First-principles data

tungsten semicarbide (W2C) (space group No. 162) / PET-OMAD-S (machine-learned potential) / volume 12 Å³ per atom